Computed values

In the lab, Sb2O5 (phase not stated) shows a band gap of 3.0 eV (anodic passive film on the metal).
Q: What does CAM-B3LYP+SOC give for Sb2O5 (Fdd2) (-2% biaxial strain in the (001) plane)?
A: The calculated electronic band gap is 5.90 eV.

Q: What does HSE give for Na2In3Cl5 (C2/m)?
A: The calculated electronic band gap is 2.41 eV.

Q: What does PBEsol+SOC give for YZrZn2 (P4/mmm)?
A: The calculated electronic band gap is 0.00 eV.

When CuGaSe2 (chalcopyrite, I-42d) at ambient pressure is measured, the band gap is 1.65 eV (298 K).
Task: estimate the HSE06+D3(BJ) result for CuGaSe2 (Pm) (at 0.5 GPa) (remark: doubtful).
Answer: calculated electronic band gap 0.89 eV

Task: estimate the HSE result for Co2PtNi (I4/mmm) (-3% biaxial strain in the (100) plane, other dimensions held).
Answer: calculated electronic band gap 0.00 eV

Q: What does HSE give for Rb2Ag2TiSe4 (C222) (on the lattice of K2Ag2TiSe4)?
A: The calculated electronic band gap is 2.12 eV.

Task: estimate the GW (G0W0 from HSE06) result for LiZn2AlO4 (I-42m).
Answer: calculated electronic band gap 5.35 eV

Q: What does B3LYP give for NaAgGa2O4 (R-3m) (1 + 1 superlattice)?
A: The calculated electronic band gap is 1.89 eV.

Q: What does HSEsol give for Ba4BiTe2Br (I4/mmm)?
A: The calculated electronic band gap is 0.93 eV.

Q: What does r2SCAN0 give for ordered Mg0.8Zn0.2Se (I-4m2)?
A: The calculated electronic band gap is 4.26 eV.

Task: estimate the HISS result for TiP2O6F2 (P-3).
Answer: calculated electronic band gap 5.52 eV

Task: estimate the DD-r2SCANH result for RaBaSe2 (R-3m) (on the lattice of RaSrSe2).
Answer: calculated electronic band gap 3.46 eV

Experiment gives Ge2Se3 (amorphous) an optical gap of 1.8 eV.
Task: estimate the HSE result for Ge2Se3 (R-3m).
Answer: calculated electronic band gap 0.00 eV

Q: What does HISS give for InGa2BP4 (Pm)?
A: The calculated electronic band gap is 1.58 eV.

Experimentally, LaAlO3 (R-3c) has a band gap of 5.6 eV (perovskite).
Task: estimate the HSE result for rhombohedral perovskite LaAlO3.
Answer: calculated electronic band gap 5.33 eV

Q: What does SCAN give for NbPtGa (F-43m)?
A: The calculated electronic band gap is 0.83 eV.